{"compound": "Ag5YS4", "space_group": "Immm, no. 71", "method": "DFT-r2SCAN", "CBM effective mass [m0]": 0.19}
{"compound": "1T-Gd2CCl2", "space_group": "P-3m1", "system": "155Gd Mössbauer spectrum", "method": "r²SCAN+rVV10", "δ(Gd) relative to the SmPd3 source [mm/s]": 0.44, "nuclear quadrupole coupling constant of gadolinium [mm/s]": 0.69, "electric field gradient Vzz at Gd [×10²¹ V/m²]": 1.56, "asymmetry parameter η of the Gd EFG tensor": 0.25}